DFT results

With PET-OMAD-S (machine-learned potential), we obtain for a freestanding sheet of ordered W0.5Mo0.5S2 (under an in-plane biaxial strain of -1%) an E_strained − E_unstrained of 3.009 meV atom⁻¹ and an average in-plane stress σ2D (+ tensile, − compressive) of -1.715 N/m.
With PET-OMat-S (machine-learned potential), we obtain for ordered W0.75Mo0.25Ge0.25Si1.75 (Amm2) ((010) in-plane biaxial strain of -1.5%) an E_strained − E_unstrained of 8.918 meV atom⁻¹ and an average in-plane stress (σxx + σyy)/2 (tensile > 0) of -7.013 GPa.
With GGA-PBE, we obtain for ordered NbAs0.25P0.75 (C2) ([010] axis strained uniaxially by -2%) an E_strained − E_unstrained of 4.326 meV atom⁻¹ and a uniaxial stress (+ tensile, − compressive) of -4.107 GPa.
With PET-OMat-S (machine-learned potential), we obtain for Ba2YTaF12 (C222) ([010] axis strained uniaxially by +2%) an E_strained − E_unstrained of 0.759 meV atom⁻¹ and a uniaxial stress (+ tensile, − compressive) of 0.824 GPa.
With PBE+D3(BJ), we obtain for PtS2 (platinum(IV) sulfide) (P-3m1) ((0001) in-plane biaxial strain of +1%) an E_strained − E_unstrained of 2.536 meV atom⁻¹ and an average in-plane stress (σxx + σyy)/2 (tensile > 0) of 2.381 GPa.
With MACE-MPA-0 (machine-learned potential), we obtain for HfTaNbN3 (Cm) ([001], [010] shear strain component = +1.12%) an E_strained − E_unstrained of 0.727 meV atom⁻¹ and a shearing stress (τ) of 1.879 GPa.
With GGA-PBEsol, we obtain for ordered Sc0.25In0.25Al0.5N (Pm) ((100) in-plane biaxial strain of +0.5%) an E_strained − E_unstrained of 0.492 meV atom⁻¹ and an average in-plane stress (σxx + σyy)/2 (tensile > 0) of 1.442 GPa.
Calculations on SiGe5N8 (Pm) (+1.6% biaxial strain in the (001) plane, other dimensions held) with SevenNet-l3i5+D3(BJ) (machine-learned potential) yield an E_strained − E_unstrained of 8.014 meV atom⁻¹ and an average in-plane stress (σxx + σyy)/2 (tensile > 0) of 6.440 GPa.
With PET-MAD-S 1.6 (machine-learned potential), we obtain for ordered Sc0.5Ga0.5N (R-3m) ((0001) in-plane biaxial strain of -0.5%) an E_strained − E_unstrained of 0.881 meV atom⁻¹ and an average in-plane stress (σxx + σyy)/2 (tensile > 0) of -2.753 GPa.
Calculations on A-type Y2O3 (P-3m1) (-0.5% biaxial strain in the (0001) plane) with PET-OMat-S (machine-learned potential) yield an E_strained − E_unstrained of 0.557 meV atom⁻¹ and an average in-plane stress (σxx + σyy)/2 (tensile > 0) of -1.334 GPa.
Calculations on ordered Hf0.25Zr0.5Ti0.25N (Pmm2) ((001) in-plane biaxial strain of -1%) with PET-MAD-S 1.6 (machine-learned potential) yield an E_strained − E_unstrained of 4.088 meV atom⁻¹ and an average in-plane stress (σxx + σyy)/2 (tensile > 0) of -5.871 GPa.
With SevenNet-l3i5 (machine-learned potential), we obtain for ordered Al0.25In0.5Ga0.25As (P-42m) ([001] axis strained uniaxially by -0.8%) an E_strained − E_unstrained of 0.278 meV atom⁻¹ and a uniaxial stress (+ tensile, − compressive) of -0.414 GPa.